Relaxed structures from a DFT study of Mn on Sc's site in ScAl7N8 (Cm)

They can include metastable forms and reference structures, such as a clean host or a free molecule. Learned potentials proposed many of the starting structures, and made any amorphous part.

A periodic cell (Al56MnN64Sc7, charge +2, atomic moments summing to 1.9 μB), relaxed in r2SCAN:
128
Lattice="-10.0372 -6.3218 -0.0035 10.0372 -6.3218 0.0035 0.0141 -6.3218 10.9645" pbc="T T T"
Sc -5.021 -9.474 0.001
N -2.928 -9.507 0.007
N 1.977 -9.489 0.01
Mn -10.016 -6.322 0.001
N -8.19 -6.322 0.001
Al -4.967 -6.322 0.025
N -3.018 -6.322 0.019
Sc -0.02 -6.322 0.009
Al 4.995 -6.322 0.024
N 6.94 -6.322 0.018
Sc -5.021 -3.169 0.001
N 1.977 -3.155 0.01
N -2.928 -3.137 0.007
N -0.521 -11.161 0.876
Al -2.517 -11.091 0.924
Al -2.457 -7.93 0.947
Al 2.542 -7.886 0.949
Al 7.52 -7.874 0.927
Al 2.542 -4.758 0.948
Al -2.457 -4.714 0.947
N -0.521 -1.483 0.875
Al 2.522 -11.043 0.965
N -0.573 -8.046 0.977
Al -7.515 -7.922 0.962
N -5.648 -7.787 0.97
N 4.423 -7.82 0.985
N -5.648 -4.856 0.969
N 4.423 -4.823 0.985
N -0.573 -4.598 0.978
N -3.068 -11.086 2.735
Al -4.999 -7.88 2.74
N -3.087 -7.891 2.743
Al 0.038 -7.93 2.743
Al 5.043 -7.883 2.745
N 6.969 -7.88 2.739
Al -4.999 -4.763 2.74
N -3.087 -4.753 2.743
Al 5.043 -4.76 2.745
Al 0.038 -4.714 2.743
Al 0.049 -14.203 2.767
Al 0.049 -11.084 2.767
N 1.933 -11.052 2.756
N -8.104 -7.913 2.753
N 1.938 -7.919 2.757
N 1.938 -4.725 2.757
N -0.632 -9.516 3.496
N -5.645 -6.322 3.539
N 4.395 -6.322 3.542
N -0.631 -3.128 3.496
Al 2.52 -12.644 3.65
Al -2.521 -9.487 3.626
Al 7.517 -9.479 3.629
Al 2.509 -6.322 3.641
Al -2.446 -12.644 3.663
N -0.527 -12.644 3.663
Al -7.457 -9.489 3.662
N -5.537 -9.482 3.657
Al 2.581 -9.476 3.666
N 4.5 -9.483 3.66
Al -2.445 -6.322 3.651
N -0.522 -6.322 3.66
N -2.952 -12.643 5.48
Al 0.044 -12.644 5.518
N 1.992 -12.644 5.496
Sc 5.017 -12.643 5.481
N -7.993 -9.482 5.477
Al -4.972 -9.481 5.508
N -3.009 -9.478 5.493
Sc -0.031 -9.469 5.471
N 2.044 -9.483 5.48
Al 5.065 -9.485 5.511
N 7.028 -9.487 5.496
Sc 10.006 -9.496 5.474
N -2.944 -6.322 5.478
Al 0.046 -6.322 5.522
N 1.992 -6.322 5.5
Sc 5.01 -6.322 5.483
Al -2.463 -14.208 6.426
Al 2.557 -14.241 6.425
Al -2.463 -11.079 6.426
Al 7.573 -11.087 6.436
Al -7.481 -11.043 6.415
Al 2.556 -11.045 6.424
Al -2.464 -7.878 6.433
Al 2.557 -7.922 6.418
N -0.575 -14.138 6.465
N -0.575 -11.149 6.464
N -5.599 -10.966 6.472
N 4.445 -10.967 6.473
N -5.592 -7.998 6.469
N 4.439 -7.999 6.475
N -0.576 -7.787 6.524
N -0.575 -4.856 6.524
N -3.077 -14.236 8.242
Al 0.045 -14.199 8.222
N 1.948 -14.213 8.238
N -8.086 -11.074 8.242
N -3.077 -11.052 8.243
Al 0.045 -11.089 8.222
N 1.948 -11.075 8.237
Al -4.987 -11.043 8.231
Al 5.057 -11.05 8.231
Al -4.98 -7.915 8.228
N 1.951 -7.892 8.245
Al 5.05 -7.922 8.234
Al 0.067 -17.365 8.258
N 6.985 -11.063 8.255
N -3.052 -7.903 8.252
Al 0.067 -7.923 8.258
N -0.61 -12.644 9.034
N -5.626 -9.477 9.035
N 4.412 -9.488 9.038
Al -2.432 -15.801 9.136
N -0.516 -15.8 9.14
Al 2.534 -15.794 9.119
Al -7.471 -12.644 9.097
Al -2.494 -12.644 9.12
Al 2.582 -12.644 9.134
N 4.499 -12.644 9.139
Al -2.432 -9.487 9.136
N -0.516 -9.488 9.14
Al 2.534 -9.494 9.119
N -5.567 -12.643 9.167
Al 7.485 -12.644 9.17
N -0.544 -6.322 9.256
Al 0.07 -15.809 10.942
Al 0.07 -9.479 10.943
N 2.066 -12.644 10.962

A periodic cell (Al56MnN64Sc7, atomic moments summing to 3.7 μB), relaxed in r2SCAN:
128
Lattice="-10.0372 -6.3218 -0.0035 10.0372 -6.3218 0.0035 0.0141 -6.3218 10.9645" pbc="T T T"
Sc -5.025 -9.477 0.003
N -2.945 -9.491 0.004
Al 0.034 -9.504 0.018
N 1.984 -9.479 0.015
Sc 5.011 -9.488 0.006
Mn -10.009 -6.321 -0.004
N -8.088 -6.322 0
Al -4.981 -6.322 0.028
N -3.034 -6.322 0.019
Sc -0.01 -6.322 0
N 2.061 -6.322 0
Al 5.044 -6.322 0.029
N 6.989 -6.322 0.019
N -2.946 -3.153 0.004
N 1.983 -3.165 0.015
Al 0.034 -3.139 0.018
Al -2.441 -11.069 0.932
Al -7.527 -7.897 0.947
Al -2.458 -7.921 0.945
Al 2.548 -7.886 0.946
Al 7.597 -7.896 0.935
Al 2.548 -4.757 0.946
Al -2.458 -4.722 0.945
Al 2.51 -11.068 0.951
N -0.54 -11.014 0.963
N -0.578 -8.008 0.984
N -5.638 -7.794 0.978
N 4.431 -7.812 0.989
N -5.638 -4.85 0.978
N 4.431 -4.832 0.988
N -0.578 -4.635 0.985
N -0.541 -1.628 0.962
Al -4.981 -11.083 2.741
N -3.068 -11.08 2.745
Al 0.031 -11.062 2.737
Al -10.006 -7.903 2.733
Al -4.999 -7.88 2.741
N -3.087 -7.888 2.749
Al 0.033 -7.925 2.746
Al 5.057 -7.883 2.745
N 6.969 -7.886 2.749
Al -4.999 -4.763 2.741
N -3.086 -4.756 2.749
Al 0.033 -4.718 2.746
N 1.938 -11.047 2.763
N -8.099 -7.918 2.76
N 1.94 -7.917 2.758
N 1.94 -4.727 2.758
N -0.627 -9.491 3.535
N -5.648 -6.322 3.546
N 4.398 -6.322 3.544
N -0.626 -3.153 3.535
Al 2.506 -12.644 3.645
Al -2.51 -9.484 3.634
Al 7.528 -9.482 3.638
Al 2.512 -6.322 3.64
Al -2.433 -12.644 3.657
N -0.519 -12.644 3.67
Al -7.455 -9.484 3.657
N -5.535 -9.483 3.659
Al 2.582 -9.482 3.661
N 4.502 -9.482 3.662
Al -2.439 -6.322 3.653
N -0.52 -6.322 3.662
N -2.95 -12.644 5.48
Al 0.039 -12.644 5.513
N 1.995 -12.644 5.502
Sc 5.021 -12.644 5.482
N -7.968 -9.482 5.479
Al -4.976 -9.483 5.51
N -3.022 -9.48 5.496
Sc -0.006 -9.48 5.478
N 2.069 -9.484 5.483
Al 5.061 -9.483 5.514
N 7.016 -9.486 5.5
Sc 10.031 -9.485 5.481
N -2.944 -6.322 5.479
Al 0.04 -6.322 5.518
N 1.995 -6.322 5.498
Sc 5.015 -6.322 5.482
Al -2.464 -14.209 6.428
Al 2.56 -14.239 6.43
Al -2.464 -11.078 6.428
Al 7.584 -11.081 6.434
Al -7.481 -11.046 6.425
Al 2.561 -11.048 6.43
Al -2.454 -7.884 6.431
Al 2.557 -7.919 6.428
N -0.579 -14.132 6.472
N -0.579 -11.155 6.471
N -5.596 -10.969 6.472
N 4.447 -10.97 6.476
N -5.59 -7.996 6.472
N 4.441 -7.996 6.475
N -0.571 -7.806 6.487
N -0.57 -4.837 6.486
Al -4.989 -14.242 8.235
N -3.078 -14.235 8.242
Al 0.04 -14.206 8.23
N 1.949 -14.21 8.241
N -8.087 -11.072 8.236
N -3.078 -11.052 8.242
Al 0.04 -11.082 8.23
N 1.949 -11.078 8.24
N 6.98 -11.056 8.248
Al -4.989 -11.045 8.235
Al 5.067 -11.049 8.236
Al -4.97 -7.916 8.233
N -3.057 -7.909 8.245
N 1.951 -7.894 8.239
Al -9.994 -11.082 8.253
Al 0.043 -7.884 8.257
N -0.618 -12.644 9.028
N -5.631 -9.477 9.033
N 4.406 -9.488 9.036
Al -2.427 -15.804 9.141
N -0.513 -15.798 9.142
Al 2.521 -15.801 9.126
Al -7.487 -12.644 9.13
Al -2.499 -12.644 9.125
Al 2.589 -12.644 9.141
N 4.505 -12.644 9.146
Al -2.427 -9.483 9.141
N -0.513 -9.49 9.142
Al 2.521 -9.487 9.127
N -0.569 -6.322 9.085
N -5.562 -12.643 9.16
Al 7.565 -12.644 9.151

A periodic cell (Al56MnN64Sc7, charge -1, atomic moments summing to 4.5 μB), relaxed in r2SCAN:
128
Lattice="-10.0372 -6.3218 -0.0035 10.0372 -6.3218 0.0035 0.0141 -6.3218 10.9645" pbc="T T T"
Al 0.031 -9.522 0.031
N 1.99 -9.483 0.016
Sc 5.014 -9.476 0.003
Al -4.997 -6.322 0.028
N -3.031 -6.322 0.015
Sc -0.015 -6.322 -0.001
Al 5.034 -6.322 0.033
N 6.954 -6.322 0.017
N 1.99 -3.162 0.016
Sc 5.015 -3.168 0.003
Al 0.031 -3.122 0.031
Al -2.434 -11.077 0.927
Al 2.549 -11.09 0.937
Al -7.488 -7.876 0.934
Al -2.464 -7.925 0.941
Al 2.54 -7.892 0.944
Al 7.603 -7.889 0.931
Al 2.54 -4.752 0.944
Al -2.465 -4.718 0.941
N -0.578 -10.984 0.983
N -0.58 -8.003 0.986
N -5.588 -7.818 0.991
N 4.419 -7.809 0.996
N -5.588 -4.825 0.991
N 4.419 -4.834 0.996
N -0.581 -4.641 0.986
N -0.578 -1.66 0.983
Al 0.035 -11.063 2.717
Al -10.002 -7.903 2.713
Al -4.98 -7.886 2.746
Al 0.029 -7.928 2.747
Al 5.052 -7.881 2.747
Al -4.98 -4.758 2.745
Al 5.052 -4.762 2.747
Al 0.029 -4.716 2.747
N -3.08 -11.081 2.751
N 1.951 -11.05 2.758
N -8.087 -7.916 2.755
N -3.07 -7.89 2.759
N 1.937 -7.918 2.759
N 6.957 -7.885 2.754
N -3.07 -4.754 2.758
N 1.937 -4.726 2.759
N -0.619 -9.492 3.546
N -5.636 -6.322 3.546
N 4.388 -6.322 3.548
N -0.619 -3.152 3.546
Al 2.513 -12.644 3.638
Al -2.5 -9.492 3.635
Al 7.536 -9.474 3.639
Al 2.504 -6.322 3.641
Al -2.432 -12.644 3.651
N -0.518 -12.644 3.668
Al -7.456 -9.479 3.653
N -5.535 -9.483 3.662
Al 2.582 -9.487 3.657
N 4.502 -9.482 3.666
Al -2.433 -6.322 3.66
N -0.517 -6.322 3.664
N -2.949 -12.644 5.48
Al 0.039 -12.644 5.505
N 1.995 -12.644 5.501
Sc 5.023 -12.644 5.483
N -7.963 -9.482 5.479
Al -4.976 -9.483 5.509
N -3.022 -9.482 5.498
Sc 0 -9.48 5.48
N 2.074 -9.483 5.483
Al 5.061 -9.482 5.512
N 7.015 -9.484 5.502
N -2.942 -6.322 5.486
Al 0.041 -6.322 5.521
N 1.996 -6.322 5.5
Sc 5.017 -6.322 5.481
Sc 0 -3.164 5.481
Al -2.457 -14.208 6.426
Al 2.56 -14.24 6.429
Al -2.457 -11.079 6.426
Al 7.588 -11.079 6.441
Al -7.48 -11.048 6.43
Al 2.56 -11.048 6.429
Al -2.45 -7.886 6.437
Al 2.558 -7.918 6.434
N -0.575 -14.13 6.47
N -0.575 -11.158 6.469
N -5.593 -10.968 6.469
N 4.444 -10.969 6.473
N -5.593 -7.996 6.469
N 4.445 -7.997 6.472
N -0.568 -7.81 6.481
N -0.567 -4.834 6.481
Al -4.979 -14.242 8.23
N -3.069 -14.241 8.236
Al 0.034 -14.211 8.232
N 1.944 -14.21 8.239
N -8.081 -11.077 8.235
Al 0.034 -11.077 8.232
N 1.944 -11.078 8.238
N 6.964 -11.052 8.245
Al -4.979 -11.045 8.23
N -3.069 -11.046 8.236
Al 5.06 -11.047 8.236
Al -4.977 -7.919 8.233
N -3.073 -7.913 8.241
N 1.956 -7.889 8.239
Al -9.996 -11.102 8.262
Al 0.041 -7.864 8.266
N -0.621 -12.644 9.025
N -5.637 -9.482 9.025
N 4.4 -9.483 9.029
N -0.616 -6.322 9.043
Al -2.425 -15.81 9.141
N -0.512 -15.8 9.143
Al 2.514 -15.808 9.127
N -5.519 -12.644 9.135
Al -2.506 -12.644 9.123
Al 2.584 -12.644 9.141
N 4.494 -12.644 9.143
Al -2.425 -9.477 9.141
N -0.512 -9.488 9.143
Al 2.514 -9.48 9.128
Al -7.451 -12.644 9.152
Al 7.566 -12.644 9.156
N -2.94 -15.812 10.961
Mn -9.95 -12.644 10.957
N -7.886 -12.644 10.961
N 2.069 -12.644 10.963
N -2.94 -9.476 10.961

A periodic cell (Al56MnN64Sc7, charge +1, atomic moments summing to 2.8 μB), relaxed in r2SCAN:
128
Lattice="-10.0372 -6.3218 -0.0035 10.0372 -6.3218 0.0035 0.0141 -6.3218 10.9645" pbc="T T T"
Sc -5.023 -9.474 0.004
N -2.931 -9.506 0.011
Al 0.043 -9.514 0.002
N 1.975 -9.492 0.016
Al -4.974 -6.322 0.028
N -3.024 -6.321 0.027
Sc -0.021 -6.321 0.014
N 2.051 -6.321 0.003
Al 5.018 -6.32 0.023
N 6.968 -6.32 0.011
Sc -5.026 -3.168 0.003
N -2.933 -3.136 0.01
N 1.974 -3.149 0.014
Al -2.481 -11.088 0.937
Al -2.456 -7.93 0.949
Al 2.542 -7.889 0.946
Al 7.552 -7.875 0.936
Al 2.542 -4.752 0.946
Al -2.457 -4.712 0.947
N -0.532 -1.513 0.938
N -0.53 -11.122 0.955
Al 2.51 -11.066 0.96
N -0.574 -8.044 0.98
Al -7.527 -7.897 0.954
N -5.647 -7.787 0.975
N 4.426 -7.815 0.984
N -5.647 -4.856 0.974
N 4.425 -4.826 0.984
N -0.574 -4.595 0.978
N -3.072 -11.085 2.745
Al -5.002 -7.879 2.742
N -3.09 -7.89 2.746
Al 0.036 -7.932 2.744
Al 5.047 -7.882 2.745
N 6.967 -7.879 2.746
Al -5.002 -4.764 2.741
N -3.089 -4.753 2.745
Al 5.047 -4.759 2.745
Al 0.036 -4.708 2.742
Al 0.04 -14.201 2.761
Al 0.041 -11.077 2.768
N 1.936 -11.05 2.765
N -8.103 -7.912 2.758
N 1.939 -7.918 2.758
N 1.939 -4.723 2.757
N -0.631 -9.504 3.518
N -5.647 -6.321 3.547
N 4.397 -6.321 3.543
N -0.63 -3.132 3.511
Al -2.517 -9.486 3.632
Al 7.52 -9.479 3.633
Al -2.442 -6.321 3.648
N -0.52 -6.319 3.648
Al 2.512 -6.321 3.638
Al -2.44 -12.643 3.669
N -0.524 -12.642 3.685
Al 2.513 -12.643 3.652
Al -7.455 -9.484 3.659
N -5.537 -9.481 3.659
Al 2.584 -9.479 3.663
N 4.503 -9.482 3.662
N -2.951 -12.644 5.487
Al 0.042 -12.645 5.53
N 1.995 -12.644 5.504
Sc 5.021 -12.644 5.484
N -7.978 -9.482 5.477
Al -4.975 -9.483 5.511
N -3.018 -9.48 5.494
Sc -0.013 -9.484 5.475
N 2.063 -9.484 5.481
Al 5.064 -9.483 5.514
N 7.022 -9.487 5.497
Sc 10.022 -9.484 5.476
N -2.944 -6.322 5.474
Al 0.041 -6.323 5.509
N 1.993 -6.322 5.495
Sc 5.012 -6.321 5.483
Al -2.466 -14.211 6.432
Al 2.559 -14.242 6.431
Al -2.467 -11.077 6.432
Al 7.58 -11.085 6.431
Al -7.48 -11.047 6.418
Al 2.561 -11.047 6.43
Al -2.458 -7.883 6.426
Al 2.56 -7.919 6.42
N -0.58 -14.137 6.479
N -0.58 -11.154 6.479
N -5.597 -10.968 6.474
N 4.448 -10.968 6.476
N -5.592 -7.998 6.472
N 4.443 -7.997 6.476
N -0.572 -7.803 6.486
N -0.572 -4.844 6.49
Al -4.989 -14.243 8.236
Al 0.045 -14.209 8.236
N 1.95 -14.215 8.243
Al -9.982 -11.075 8.238
N -8.086 -11.075 8.234
Al 0.045 -11.084 8.234
N 1.951 -11.075 8.242
Al 5.064 -11.051 8.235
N 6.985 -11.062 8.249
Al -4.99 -11.045 8.236
Al -4.975 -7.916 8.231
N -3.055 -7.907 8.244
Al 0.056 -7.899 8.237
N 1.952 -7.895 8.235
N -3.075 -14.238 8.251
N -3.077 -11.053 8.25
N -0.61 -12.646 9.04
N -5.629 -9.478 9.037
N 4.411 -9.489 9.04
Al -2.428 -15.809 9.141
N -0.513 -15.814 9.144
Al 2.526 -15.802 9.123
Al -7.487 -12.646 9.116
Al -2.494 -12.645 9.13
Al 2.583 -12.645 9.14
N 4.499 -12.644 9.142
Al 7.539 -12.647 9.149
Al -2.429 -9.481 9.139
N -0.514 -9.479 9.139
Al 2.528 -9.488 9.122
N -0.549 -6.333 9.127
N -5.568 -12.644 9.167
N -8.144 -12.641 10.956
Mn 10.043 -12.637 10.951
Al 0.057 -9.449 10.959

A periodic cell (Al28MnN32Sc3, charge +2, net moment 2 μB), relaxed in HSE06:
64
Lattice="-5.0116 6.3218 5.4805 5.0116 6.3218 -5.4805 -5.0257 6.3218 -5.484" pbc="T T T"
Al 0.045 11.091 -8.198
N -0.617 9.527 -7.447
Al -2.503 9.5 -7.345
Al -2.455 12.643 -7.306
N -0.528 12.644 -7.282
Mn -4.984 6.322 -5.481
N -3.176 6.321 -5.481
Al -0.001 6.322 -5.469
N 1.921 6.321 -5.469
Al -4.954 9.486 -5.505
N -3.024 9.492 -5.477
Sc -0.028 9.496 -5.485
N 2.062 9.453 -5.473
N -2.976 12.643 -5.485
Al -4.954 15.8 -5.506
N -3.024 15.795 -5.476
N -5.525 7.794 -4.619
Al 2.513 7.874 -4.564
N -5.525 17.492 -4.62
N -0.632 7.807 -4.523
Al -2.5 7.927 -4.521
N -5.592 10.921 -4.503
Al -2.472 11.097 -4.525
Al -2.472 14.19 -4.525
N -5.592 14.366 -4.503
N -0.58 11.166 -4.445
Al 0.023 4.774 -2.753
N 1.95 4.761 -2.756
Al 0.023 7.869 -2.753
N 1.95 7.881 -2.756
N -3.081 4.729 -2.723
Al -4.966 7.874 -2.717
N -3.081 7.914 -2.723
Al -4.991 11.028 -2.736
Al 0.055 11.042 -2.704
N -3.067 11.066 -2.707
N -3.066 14.221 -2.706
Al -4.991 14.258 -2.736
N -5.631 9.438 -1.966
N -0.607 6.321 -1.926
Al -7.516 9.464 -1.864
Al -7.486 12.643 -1.878
Al -2.438 3.157 -1.82
N -0.518 3.173 -1.828
Al -2.489 6.321 -1.838
Al -2.44 9.486 -1.821
N -0.52 9.47 -1.829
N -5.582 12.643 -1.828
Al -2.55 12.643 -1.798
N -0.542 12.643 -1.692
N -3.001 6.321 0.025
Sc -0.019 6.322 0.015
Sc -5.04 9.469 -0.005
N -2.95 9.512 0.007
Al -4.962 6.322 0.059
Al -2.456 4.704 0.944
Al -2.456 7.939 0.943
Al -2.498 11.09 0.917
N -5.591 7.799 1.036
Al -7.511 11.038 0.961
N -5.643 11.158 0.957
N -3.071 4.746 2.761
Al -4.956 7.923 2.777
N -3.07 7.897 2.76

A periodic cell (Al28MnN32Sc3, charge +1, net moment 3 μB), relaxed in HSE06 with forces of up to 0.14 eV/Å left:
64
Lattice="-5.0116 6.3218 5.4805 5.0116 6.3218 -5.4805 -5.0257 6.3218 -5.484" pbc="T T T"
Al 0.038 11.085 -8.198
N -0.622 9.512 -7.436
Al -2.511 9.494 -7.338
Al -2.452 12.644 -7.3
N -0.531 12.644 -7.277
Al 0.014 6.322 -5.467
N 1.946 6.322 -5.477
Al -4.971 9.459 -5.485
N -3.034 9.483 -5.475
Sc -0.016 9.479 -5.485
N 2.073 9.453 -5.473
N -2.978 12.643 -5.481
Al -4.97 15.828 -5.488
N -3.033 15.804 -5.474
Al 2.545 7.876 -4.551
N -5.539 7.834 -4.536
N -0.632 7.8 -4.513
Al -2.511 7.907 -4.526
N -5.593 10.926 -4.502
Al -2.473 11.084 -4.534
N -0.581 11.15 -4.479
Al -2.473 14.201 -4.534
N -5.593 14.362 -4.503
N -5.54 17.458 -4.545
N -3.076 4.729 -2.715
Al 0.024 4.766 -2.746
N 1.947 4.762 -2.746
Al -4.974 7.883 -2.715
N -3.077 7.914 -2.714
Al 0.023 7.875 -2.747
N 1.946 7.881 -2.745
Al -4.992 11.036 -2.733
N -3.071 11.061 -2.716
Al 0.046 11.068 -2.725
N -3.07 14.225 -2.716
Al -4.992 14.252 -2.734
N -5.632 9.455 -1.951
N -0.61 6.321 -1.925
Al -7.521 9.471 -1.857
Al -7.502 12.643 -1.859
Al -2.433 3.153 -1.823
N -0.517 3.16 -1.83
Al -2.494 6.322 -1.832
Al -2.433 9.489 -1.824
N -0.517 9.48 -1.831
N -5.585 12.644 -1.824
Al -2.503 12.642 -1.823
N -0.552 12.638 -1.834
Al -4.973 6.321 0.048
N -3.009 6.321 0.027
Sc -0.019 6.322 0.015
Sc -5.028 9.485 -0.001
N -2.938 9.512 0.007
N -8.151 12.644 -0.01
Al -2.455 4.707 0.944
Al -2.455 7.936 0.944
Al -2.469 11.09 0.928
N -5.594 7.813 1.005
Al -7.521 11.059 0.954
N -5.643 11.165 0.968
N -3.068 4.743 2.751
Al -4.966 7.893 2.758
N -3.068 7.899 2.751
Mn -4.999 6.324 5.465

A periodic cell (Al28MnN32Sc3, net moment 4 μB), relaxed in HSE06:
64
Lattice="-5.0116 6.3218 5.4805 5.0116 6.3218 -5.4805 -5.0257 6.3218 -5.484" pbc="T T T"
Al 0.025 11.059 -8.225
N -0.626 9.493 -7.418
Al -2.514 9.49 -7.332
Al -2.446 12.643 -7.311
N -0.529 12.643 -7.299
Mn -4.983 6.322 -5.485
N -3.076 6.322 -5.481
Al 0.027 6.321 -5.457
N 1.965 6.321 -5.467
Al -4.987 9.472 -5.466
N -3.036 9.491 -5.473
Sc -0.015 9.479 -5.479
N 2.063 9.47 -5.478
N -2.965 12.643 -5.486
Al -4.987 15.815 -5.465
N -3.035 15.796 -5.473
Al 2.578 7.898 -4.552
N -0.624 7.803 -4.51
Al -2.51 7.899 -4.535
N -5.556 7.951 -4.524
N -5.6 10.966 -4.498
Al -2.47 11.082 -4.536
N -0.582 11.151 -4.485
Al -2.47 14.204 -4.536
N -5.6 14.321 -4.498
N -5.556 17.336 -4.524
N -3.079 4.726 -2.718
Al 0.024 4.763 -2.748
N 1.944 4.758 -2.742
Al -4.986 7.905 -2.745
N -3.079 7.917 -2.718
Al 0.024 7.879 -2.748
N 1.945 7.885 -2.742
Al -4.993 11.043 -2.732
N -3.074 11.059 -2.718
Al 0.032 11.082 -2.715
Al -4.993 14.244 -2.732
N -3.074 14.228 -2.718
N -0.618 6.321 -1.934
Al -7.525 9.475 -1.851
N -5.637 9.472 -1.938
N -0.579 12.643 -1.883
Al -2.436 3.158 -1.824
N -0.52 3.168 -1.829
Al -2.506 6.321 -1.841
Al -2.435 9.485 -1.824
N -0.519 9.475 -1.829
Al -7.492 12.643 -1.839
N -5.571 12.643 -1.816
Al -2.484 12.643 -1.823
Al -4.983 6.321 0.033
N -3.023 6.321 0.019
Sc -0.009 6.321 0.002
Sc -5.027 9.486 0.001
N -2.949 9.495 0.002
Al -2.461 4.718 0.945
Al -2.461 7.925 0.945
Al -7.522 11.066 0.946
Al -2.434 11.066 0.929
N -5.594 7.814 0.995
N -5.635 11.162 0.971
N -3.071 4.748 2.756
Al -4.98 7.883 2.765
N -3.072 7.894 2.756

A periodic cell (Al28MnN32Sc3, charge -1, net moment 5 μB), relaxed in HSE06:
64
Lattice="-5.0116 6.3218 5.4805 5.0116 6.3218 -5.4805 -5.0257 6.3218 -5.484" pbc="T T T"
Al 0.013 11.058 -8.242
N -0.63 9.487 -7.413
Al -2.518 9.485 -7.33
Al -2.444 12.643 -7.307
N -0.53 12.643 -7.291
Al -2.519 15.801 -7.33
Al -0.004 6.321 -5.458
N 1.929 6.321 -5.466
Al -4.995 9.447 -5.454
N -3.033 9.487 -5.469
Sc -0.008 9.484 -5.481
N 2.057 9.479 -5.486
N -2.96 12.643 -5.478
Al -4.995 15.839 -5.454
N -3.033 15.799 -5.469
Al 2.571 7.893 -4.552
N -0.589 7.823 -4.495
Al -2.483 7.876 -4.548
N -5.609 7.987 -4.497
N -5.598 10.971 -4.508
Al -2.466 11.076 -4.531
N -0.58 11.149 -4.489
Al -2.467 14.21 -4.531
N -5.598 14.316 -4.508
N -5.609 17.3 -4.497
Al -4.999 7.907 -2.761
N -3.082 4.729 -2.726
Al 0.027 4.758 -2.738
N 1.936 4.76 -2.725
N -3.083 7.914 -2.727
Al 0.026 7.885 -2.738
N 1.935 7.882 -2.726
Al -4.994 11.039 -2.74
N -3.085 11.047 -2.723
Al 0.021 11.1 -2.704
Al -4.994 14.247 -2.74
N -3.085 14.239 -2.723
N -0.626 6.322 -1.932
N -5.643 9.477 -1.932
N -0.636 12.643 -1.93
Al -2.439 3.163 -1.83
N -0.523 3.166 -1.825
Al -2.515 6.322 -1.848
Al -2.44 9.479 -1.83
N -0.525 9.478 -1.825
Al -7.468 12.644 -1.821
N -5.543 12.643 -1.843
Al -2.495 12.643 -1.819
Al -4.984 6.322 0.036
N -3.024 6.321 0.018
Sc -0.003 6.322 -0.001
Sc -5.02 9.481 -0.001
N -2.955 9.487 -0.006
Mn -9.973 12.643 -0.011
N -7.902 12.643 -0.008
Al -2.459 4.717 0.944
Al -2.459 7.926 0.944
Al -7.494 11.089 0.933
Al -2.441 11.072 0.929
N -5.592 7.817 0.992
N -5.6 11.142 0.986
N -3.074 4.752 2.752
Al -4.99 7.864 2.776
N -3.074 7.891 2.751

A periodic cell (Al28MnN32Sc3, charge +4), relaxed in HSE06:
64
Lattice="-5.0116 6.3218 5.4805 5.0116 6.3218 -5.4805 -5.0257 6.3218 -5.484" pbc="T T T"
Al 0.059 11.1 -8.15
N -0.616 9.534 -7.457
Al -2.496 9.506 -7.349
Al -2.462 12.643 -7.296
N -0.536 12.643 -7.277
Mn -4.96 6.321 -5.475
Al -0.026 6.322 -5.472
N 1.895 6.321 -5.468
N 2.067 9.445 -5.471
Al -4.934 9.525 -5.534
N -3.024 9.491 -5.481
Sc -0.032 9.5 -5.489
N -2.983 12.643 -5.481
Al -4.934 15.761 -5.535
N -3.024 15.796 -5.481
N -5.49 7.715 -4.668
N -5.49 17.571 -4.668
Al 2.442 7.868 -4.564
N -0.641 7.808 -4.524
Al -2.486 7.981 -4.489
N -5.592 10.904 -4.501
Al -2.47 11.109 -4.523
Al -2.47 14.178 -4.523
N -5.592 14.382 -4.501
N -0.579 11.17 -4.435
Al 0.024 4.784 -2.753
N 1.955 4.764 -2.758
Al 0.024 7.859 -2.753
N 1.955 7.879 -2.758
N -3.084 4.73 -2.721
Al -4.953 7.865 -2.67
N -3.084 7.913 -2.721
Al -4.986 11.019 -2.742
Al 0.077 10.995 -2.724
N -3.056 11.068 -2.704
N -3.056 14.219 -2.704
Al -4.986 14.267 -2.742
N -5.628 9.431 -1.977
N -0.604 6.321 -1.925
Al -7.508 9.459 -1.868
Al -7.46 12.643 -1.945
Al -2.439 3.148 -1.815
N -0.524 3.176 -1.829
Al -2.481 6.321 -1.83
Al -2.439 9.494 -1.815
N -0.524 9.467 -1.829
N -5.579 12.643 -1.835
Al -2.635 12.644 -1.792
N -0.49 12.643 -1.591
N -2.996 6.322 0.027
Sc -0.028 6.322 0.022
Sc -5.044 9.464 -0.009
N -2.945 9.52 0.009
N -8.269 12.643 -0.006
Al -4.952 6.321 0.069
Al -2.453 4.703 0.932
Al -2.453 7.94 0.932
Al -2.57 11.096 0.916
N -5.591 7.795 1.045
Al -7.498 10.984 0.991
N -5.653 11.157 0.956
N -3.064 4.743 2.761
N -3.064 7.899 2.761
Al -4.935 7.97 2.757
